[r2SCAN] intermetallic Ba3Rh4In4 (space group I-43m, no. 217): G = 26.7 GPa, modulus of elasticity = 71.0 GPa, negative ratio of transverse to axial strain = 0.33, D_calc = 7.50 g/cm3, incompressibility K = 70.6 GPa, universal anisotropy factor A_U = 0.21
[r2SCAN] Sc6GaAs2 (space group P-62m): G = 50.6 GPa, modulus of elasticity = 126 GPa, negative ratio of transverse to axial strain = 0.25, D_calc = 4.37 g/cm3, incompressibility K = 82.4 GPa, universal anisotropy factor A_U = 0.04
[r2SCAN] intermetallic Fe3Ni (space group Fm-3m, no. 225): G = 92.3 GPa, modulus of elasticity = 238 GPa, negative ratio of transverse to axial strain = 0.29, D_calc = 8.10 g/cm3, incompressibility K = 187 GPa, universal anisotropy factor A_U = 0.63
[r2SCAN] Ti4SnC2Te (space group P-6m2, no. 187): G = 94.0 GPa, modulus of elasticity = 231 GPa, negative ratio of transverse to axial strain = 0.23, D_calc = 6.37 g/cm3, incompressibility K = 143 GPa, universal anisotropy factor A_U = 0.03
[r2SCAN] ThCF (space group C2/m): G = 55.2 GPa, modulus of elasticity = 143 GPa, negative ratio of transverse to axial strain = 0.29, D_calc = 9.30 g/cm3, incompressibility K = 110 GPa, universal anisotropy factor A_U = 0.34
[r²SCAN+rVV10] Sr3Ca3TiS8 (space group R-3m): G = 35.3 GPa, modulus of elasticity = 87.1 GPa, negative ratio of transverse to axial strain = 0.23, D_calc = 3.00 g/cm3, incompressibility K = 54.7 GPa, universal anisotropy factor A_U = 0.38
[r²SCAN+rVV10] Hg3CdTe4 (space group P-43m): G = 13.3 GPa, modulus of elasticity = 36.1 GPa, negative ratio of transverse to axial strain = 0.36, D_calc = 7.32 g/cm3, incompressibility K = 42.9 GPa, universal anisotropy factor A_U = 1.2
[r2SCAN] Pd6GaTe (palladium gallium telluride) (space group P4/mmm, no. 123): G = 43.1 GPa, modulus of elasticity = 119 GPa, negative ratio of transverse to axial strain = 0.38, D_calc = 11.1 g/cm3, incompressibility K = 159 GPa, universal anisotropy factor A_U = 0.24